First-principles data

## NaSbTe2 (space group R-3m)
r²SCAN with independent particles and HSE06's gap results
spread of the onset of absorption between polarisations: 0.03 eV
electronic permittivity by independent particles: 15.51
limiting solar efficiency of a film 500 nm thick: 23.5 %
absorption coefficient at 589 nm: 28.74 per μm

## La2ReO5 (space group #87), gap: HSE06, wavelength: 589, thickness: 500
r²SCAN with independent particles and HSE06's gap results
spread of the onset of absorption between polarisations: 0.01 eV
absorption coefficient at 589 nm: 0.00 per μm
limiting solar efficiency of a film 500 nm thick: 13.2 %
electronic permittivity by independent particles: 5.15

## Cu2HgSiSeS3 (space group Cm), gap: own, wavelength: 589, thickness: 500
r²SCAN with independent particles and r²SCANh's gap results
spread of the onset of absorption between polarisations: 0.09 eV
absorption coefficient at 589 nm: 7.07 per μm
limiting solar efficiency of a film 500 nm thick: 30.9 %
electronic permittivity by independent particles: 7.85

## ZnGaAsS (space group R3m), gap: own, wavelength: 589, thickness: 500
r²SCAN with independent particles and r²SCANh's gap results
spread of the onset of absorption between polarisations: 0.49 eV
absorption coefficient at 589 nm: 0.73 per μm
limiting solar efficiency of a film 500 nm thick: 17.2 %
electronic permittivity by independent particles: 7.40